DFT results

bare monoclinic-phase HfO₂ (1̄11) substrate, C atom (bonded to 3 H and C; one of 4 alike) of intact adsorbed Si(OEt)4, coverage 0.76 per nm²
functional: r2SCAN on r2SCAN+rVV10 geometries
C Bader charge (ground state): 0.08 e
Bader charge on C in the core-hole state, including the charge of the hole: -1.13 e
ΔN_Bader of the adsorbate (core-hole state minus ground state, overestimates charge transfer): 0.10
spread of the C 1s initial-state shifts across like atoms (highest minus lowest): 0.17 eV

dissociation step Ru(CO)₄(ad) → Ru(CO)₃(ad) + CO(ad) on Ru(0001) precovered with 3.9 × 10¹⁴ CO/cm², 1.02 nm² cell
functional: RPBE//rev-vdW-DF2
remark: the barrier may be far too high, as the top wasn't joined to the reactant; no saddle, as the path falls straight to the products; the top lies below the separated reactants or products
highest energy on the proposed pathway, relative to the vapor-phase reactant: -1.76 eV

rhombohedral LaAlO₃, Cl at an interstitial site
functional: DD-RSH-CAM
remark: a lower state may be missing; a further charge may be stable; the guest may have taken a host atom's site; this method missed its lab check
lowest stable defect charge state: -1 e

a-Si₃N₄ (4.3 F nm⁻², 4.3 NH nm⁻²), etch step (*N)3SiF + Cl(g) → (*N)2SiClF + *N• (Cl• breaking the Si-N back bond, from the Si side), at a site with one Si that starts bonded to F at 1.58, N at 1.73, N at 1.77 and N at 1.80 Å, whose 1.80 Å bond breaks, 1.16 nm² cell
functional: r2SCAN+rVV10
remark: not checked against measurements; one patch of a glass that a learned potential made; one site of one small amorphous model; the surface is metastable, as it has a lower form; without the halogen atom's spin-orbit coupling
energy change on adsorption of the intact reactant (negative if bound): -0.55 eV

ordered Hf₀.₅Zr₀.₅O₂ (Pc), H at an interstitial site complexed with La substituting for Zr, polar orthorhombic phase, Hf and Zr in alternate (001) planes, charge -2, C1 symmetry, local vibrational mode: the 3rd highest of 3
functional: r2SCAN
harmonic vibrational frequency: 1127 cm⁻¹
vibrational wavenumber in the harmonic approximation using a cell with 96 sites and a single k point: 1128 cm⁻¹
harmonic vibrational frequency of the deuterated defect (H → D): 837 cm⁻¹
ω_harm (¹⁶O→¹⁸O, one O at 2.21 Å from defect H): 1125 cm⁻¹

monoclinic (P21/c) ZrO2 with Ba on 6.25% of the cation sites and compensating vacancies on 3.12% of the O sites, clamped to the polar phase's (001) plane at +2% biaxial strain, in its own lowest orientation, one quasi-random Zr30Ba2O62 cell
functional: HSE06 on r2SCAN+rVV10 geometries
remark: not checked against measurements
ΔE_HOMO relative to the polar Pca2_1 film, aligned at the anions: 0.06 eV
CBO with respect to the polar Pca21 film, aligned at the anions: 0.17 eV

amorphous oxide of Ga and Zn in the atomic ratio 2:1, O atom (bonded to 3 Ga; 2.67 Å from the defect) at an O vacancy with one H 3.0 Å away (charge -1; as H on metal; the missing O was bonded to 2 Ga and 2 Zn; the metals nearest to the vacant site are Ga at 1.1 Å, Ga at 1.7 Å, Zn at 2.5 Å, Ga at 3.2 Å and Zn at 3.4 Å)
functional: HSE06 on r2SCAN geometries
remark: such values missed their lab check; a learned potential made the glass; metals trap two of the electrons; includes a lasting rearrangement of the glass
¹⁷O quadrupolar coupling constant C_Q: 6.35 MHz

GaN, Ca substituting for Ga complexed with As substituting for N, charge +2, spin 1/2, about C1 symmetry, nucleus: Ga with 3 N at 1.88 to 1.89 Å, 2.79 Å from the atom with the most spin
functional: r2SCAN on HSE06 geometries
remark: the isotropic part lacks core polarization; in a test radical the isotropic part was over 25% off the all-electron value
isotropic hf interaction constant a of ⁶⁹Ga: -4.88 MHz
dipolar hyperfine coupling T(⁶⁹Ga) (A∥ = A_iso + 2T): 5.85 MHz

reconstructed hydroxylated hexagonal La₂O₃(0001) with OH groups after adsorption of 5.0 HCl/nm², 1.20 nm² cell
functional: r2SCAN+rVV10
remark: a rebuilt layer, which a real surface needn't reach
avg. Bader partial charge, added Cl on 3 La: -0.78 e
r(Cl-La), average bond length for added Cl atoms bonded to 3 La: 3.045 angstrom

ordered In₀.₅Ga₀.₅As, recoiling Ga atom, CuAu-ordered zinc blende structure, bonded to 4 As, 144-atom cell at 0 K, kicked about 3° off [-1-1-1], 68° from pointing at a bonded neighbour, on a line that passes 2.2 Å from the In atom 3.5 Å ahead, one trajectory after a recoil of 7.57 eV
functional: r2SCAN
remark: not checked against measurements
stored energy E_stored of the displacement damage after structural relaxation: 4.65 eV

hydroxylated α-cristobalite SiO₂(101) (single silanols, 4.9 OH/nm²), C atom (in C6H17HfN2; bonded to 3 H and N; 3.9 Å above the adsorbate-free surface's top heavy atom) of the adsorbed product of the step O-Hf(NEtMe)3* + H2 → O-HfH(NEtMe)2* + HNEtMe (earlier: Hf(NEtMe)4 binds at O-H and loses NEtMe as HNEtMe), coverage 0.61 per nm²
functional: PBEsol ΔSCF on r2SCAN+rVV10 geometries
remark: not checked against measurements; the product may have lower forms
carbon 1s core-electron binding-energy shift relative to C bonded to 3 H and N in gaseous Hf(NEtMe)4, averaged over 4 such atoms: -0.09 eV

the aqueous cleavage of the Ge-Ge bond of GeH2(GeH3)-GeH3 (a cluster model of germanium) by OH⁻, 6 further explicit waters, etchant at 1 mol/L, direct path with no adduct
functional: PBE0-D3(BJ)/SMD//B3LYP-D4
remark: this method missed its lab check
reactant-complex free energy at 25 °C, referenced to the free reactants: 24.6 kJ/mol
free energy at 25 °C of the bond-cleaved intermediate with a new group on the centre, relative to the isolated reactants: 82.5 kJ/mol
relative free energy of the second transition structure (H transfer) at 25 °C, with the sum of the isolated reactants set to zero: 103.8 kJ/mol
Gibbs free energy change from the separated reactants to the product complex at 25 °C: 45.5 kJ/mol

Nb-atom interstitial in amorphous SiCN:H film material with hydrogen concentration of 39 at.%, charge 0, mean over cells
functional: r2SCAN
remark: the glass is a bond-switching model; a saddle is unconfirmed; charge or spin leaves the guest in some cells
QTAIM charge of Nb at the transition state of migration: 1.58 e
N↑ − N↓ at the saddle point of migration: 1 μ_B
nearest-neighbor distance of Nb at the transition state of migration: 1.78 angstrom
glass strain energy at the top of the migration barrier: 9.10 eV

clean β-Ga₂O₃(010) slab, Cl atom (in CH3AlCl; bonded to Al, and to Ga of the surface) of reacted AlMe2Cl (split into CH3AlCl (on Ga and O) and CH3 (on Ga)), coverage 0.73 per nm²
functional: HSE06 ΔSCF on r2SCAN+rVV10 geometries
remark: its lab check passed, but had no case like this; the surface is metastable, as it has a lower form; other products may be lower
binding energy Eb of the chlorine 2p3/2 level with respect to the vacuum level of the surface without adsorbates (calibrated to one measured line): 205.88 eV

gaseous VH(vinyl)3, name: hydridotrivinylvanadium
functional: ωB97M-V without VV10//ωB97X-D3(BJ)
remark: not checked against measurements
mean static electronic polarizability ⟨α⟩: 16.8 Å3

cubic CaF₂, Y substituting for Ca complexed with O substituting for F, charge 0, C3v symmetry, atom: the defect's O, with 1 Y, 3 Ca and 6 F as neighbours
functional: r2SCAN
highest single-atom vibrational wavenumber with all other atoms frozen: 519 cm⁻¹
Einstein wavenumber along the intermediate principal axis (all other atoms fixed): 387 cm⁻¹
Einstein-oscillator wavenumber ν̃_E for one atom vibrating along its axis of smallest force constant in an otherwise rigid lattice: 385 cm⁻¹

ZnSe, As substituting for Se, charge -1, no free-carrier scattering, 1e20 defects/cm³
functional: r2SCAN + T-matrix and Boltzmann transport
remark: this method missed its lab check on dopants that give free carriers; the defect's scattering is probably a little low; the change in the bonds probably reaches beyond the atoms calculated
kL (T = 200 K): 26.9 W m-1 K-1
kL (T = 400 K): 12.4 W m-1 K-1
kL (T = 600 K): 7.68 W m-1 K-1

a shorted capacitor of wurtzite Zn0.67Mg0.33O (0001) between Ta(110) electrodes, 8 cation planes thick, ordered alloy with zigzag chains of the rarer cation, bcc Ta strained to fit the film, single domain
functional: r2SCAN+rVV10
remark: not checked against measurements; an interface reacted; carriers spilled into the film in r2SCAN+rVV10, so barriers and fields reflect a pinned band edge, not the interface
zero-field surface-normal polarization of the local structure at mid-thickness (layered hexagonal P6₃/mmc phase taken as P = 0): 82.6 μC/cm2
displacement field D in the middle of the film: 82.9 μC/cm2

V_O–H pair near the Al₂O₃/GaN(0001) heterointerface, 1.1 Å into the amorphous Al2O3 from interface 1, the Ga face, (0001), of GaN against Al2O3
functional: HSE06
remark: one site in one model; one charge is only metastable; includes a wider rearrangement of the stack; this method missed its lab check
thermodynamic charge transition level ε(+1/0) referenced to the GaN valence band maximum: 3.80 eV

bare monoclinic ZrO2(-111), ordered monolayer of the amine C6H7N (R-NH2 → RNH2*, R = phenyl), 4.51 molecules per nm², 2 per cell
functional: r2SCAN+rVV10 on rev-vdW-DF2 geometries
remark: this kind of calculation missed its lab check; such changes were mostly too negative
surface-dipole contribution to the work function change on coating (vacuum-level step, no band bending): -1.60 eV

surface reaction Mo(C₆H₆)₂(ads) → Mo(C₆H₆)(ads) + C₆H₆(ads) on Mo/N-terminated β-Mo₂N(001)
functional: rev-vdW-DF2
remark: this method missed its lab check; the path may rise further; a lower path, on which other bonds change too, may exist; only an estimate, as no saddle converged
saddle-point energy with respect to the gaseous reactant: -0.43 eV

the aqueous conversion of [Ga(C3H4N2)3(H2O)3]³⁺ (octahedral, singlet, ligand bound by 3 ring N, protonated at ring N ×3) to [Ga(C3H4N2)3(H2O)2]³⁺ (trigonal bipyramidal, singlet, ligand bound by 3 ring N, protonated at ring N ×3), balanced by liquid water; ligand, in any protonation state: imidazole
functional: ωB97M-V/SMD//B3LYP-D4 with no outer waters
remark: not checked against measurements
change in standard Gibbs free energy at 25 °C: 16.9 kJ/mol

(0001)-oriented wurtzite ZnO between short-circuited oxygen-terminated IrO₂(101) electrodes, 8 cation planes thick, rutile IrO2 strained to fit the film, abrupt single-domain model
functional: HSE06 band edges on the r2SCAN+rVV10 line-up
remark: this method missed its lab check; sensitive to spin; a band edge is near the Fermi level in r2SCAN+rVV10, so carriers may spill into the film
conduction-band offset from the electrode Fermi level (P away from the interface): 1.19 eV
conduction-band offset from the electrode Fermi level (P toward the interface): 0.44 eV
hole Schottky barrier height with polarization pointing away from the interface: 1.37 eV
EF − EV at the interface that the polarisation points towards: 2.12 eV

chlorinated α-Al₂O₃(0001) surface holding 5.1 bridging OH and 5.1 terminal Cl per nm², C atom (in C4H13N2Si; bonded to 3 H and N; C-N 1.50 Å; one of 2 alike) of the adsorbed product of the step O-H* + SiH(NMe2)3 → O-SiH(NMe2)2* + HNMe2, coverage 0.73 per nm²
functional: r2SCAN+rVV10
remark: the product may have lower forms
carbon–hydrogen bond length: 1.09 angstrom
height along the surface normal, measured from the adsorbate-free slab's topmost heavy atom: 0.3 angstrom

an antiparallel bilayer of GaSe-type GaTe in AbbA CbbC stacking, sites lettered from the bottom, anions in capitals
functional: LDA
remark: not checked against measurements
energy relative to AbbA BaaB stacking: -3.25 meV per unit cell
distance from the top atomic plane of the lower layer to the bottom atomic plane of the upper layer: 3.226 angstrom
in-plane rigid-layer mode frequency: 15.2 cm⁻¹
LB mode frequency (rigid-layer approximation): 20.9 cm⁻¹

CH₃CO* fragmentation step giving CH₃* + CO* on an Rh(100) slab
functional: rev-vdW-DF2
remark: not checked against measurements
ΔE of reaction with adsorbates at infinite separation: -0.16 eV

anatase TiO2 (I41/amd), Cr on Ti's site, charge -1, spin 3/2, about D2d symmetry, nucleus: Ti with 6 O at 1.90 to 2.01 Å, 3.01 Å from the atom with the most spin, mean of 4 alike
functional: PBEsol on HSE06 geometries
remark: not checked against measurements
nuclear quadrupole coupling constant CQ of ⁴⁷Ti: -6.53 MHz

IrO2 (P42/mnm), interstitial Mg
functional: r2SCAN
Mg Bader charge: 1.73 e
Mg site moment, m(Mg): 0 μ_B
trace of the relaxation volume tensor: 9.8 Å3
shortest Mg-O interatomic distance: 1.89 angstrom
shortest Mg-Ir interatomic distance: 2.42 angstrom

cristobalite-like GeSe₂ (I4̄2d), W at an interstitial site
functional: DD-RSH-CAM
remark: a lower state may be missing; spin-orbit coupling matters here, and is left out; less sure for a partly filled d or f shell; this method missed its lab check
(3-/4-) level relative to the valence band maximum: 2.48 eV
(3-/4-) level's depth below the conduction band minimum: 0.37 eV

added V atom in a-Ta₅₀C₂₅N₂₅, relaxed from the largest voids, mean over sites
functional: PBEsol on r2SCAN geometries
remark: the same calculation in r2SCAN missed its lab check; a learned potential made the glass; an estimate, as the glass settled further at some sites; the glass settled further at some sites; single hops understate the barrier to diffusion
dissolution energy at the saddle point of the lowest-barrier hop, relative to bulk V: 1.35 eV

CH₂CH₂OH on (CH₃)₃CN-precovered Mo(110) (2.9 (CH₃)₃CN/nm²), 1.75 nm² cell
functional: rev-vdW-DF2
remark: this method missed its lab check on clean surfaces
formation energy (gas-phase references: CH₄, H₂O, H₂): 1.50 eV

wurtzite AlN with 25% Sr and 25% Ge on the cation sublattice, stress-free, one quasi-random Al24Sr12Ge12N48 cell
functional: PBEsol
remark: the same calculation in r2SCAN+rVV10 missed its lab check
electronic dielectric constant in the basal plane: 5.70
electronic contribution-only relative permittivity ε∞,33, 3 ∥ c: 5.80